With MACE-MPA-0+D3(BJ) (machine-learned potential), we obtain for HgBrI in Cmc21 (at 4 GPa) a V/N of 29 Å³/atom.